Calculations on the (11-20) surface of TiWN [P3m1] (7.5 Å film) with DFT-LDA yield an electron work function of 3.37 eV. With rev-vdW-DF2, we obtain for the ordered Ge0.5Si0.5O2(010) surface [Cmmm] (9.3-Å-thick slab) an IP of 7.79 eV. With DFT (PBE), we obtain for the In2GaP2As(010) surface [Imm2] (6.1-Å-thick slab) (remark: doubtful: it includes the strain energy of another functional's geometry) a surface energy per unit area of 0.65 J/m2. Calculations on a Sn atom occupying a Sb lattice site (Sn_Sb) in Ga3PAsSb [P3m1] (1/4 substitution) with PBE+D3(BJ) yield a calculated HOMO-LUMO gap of 0.000 eV. With DFT (PBE), we obtain for the (110) surface of LiMg2Ag [Fm-3m] (7.1 Å film) a surface energy per unit area of 0.79 J/m2. Calculations on the fcc Ir(001) surface (7.7-Å-thick slab) with DFT (PBEsol) yield an average nearest-neighbour interatomic distance of 2.639 Å, a geometric slab thickness excluding atomic radii of 5.590 Å and a shortest interatomic distance d_min of 2.639 Å. With DFT (PBE), we obtain for a K atom occupying a Na lattice site (K_Na) in NaMo3Se3 [P6_3/m] (1/4 substitution) a substitution energy of -0.43 eV. Calculations on a neutral vacancy on the Br sublattice (V_Br) (site 2 of 6) in PbBr2 [P3m1] (bromine-rich, 36 atoms/cell) with DFT-LDA (remark: doubtful: it includes the strain energy of another functional's geometry) yield a formation energy of 3.26 eV.